First-principles data

| crystal | case | theory | centre-to-ligand Mg–C distance [Å] | Mg–N interatomic distance [Å] | bond angle ∠(C–Mg–N) [°] |
|---|---|---|---|---|---|
| gaseous MgEt(NH2)⁻ | doublet, anion of: amido(ethyl)magnesium | ωB97X-D3(BJ) | 2.156 | 1.956 | 121 |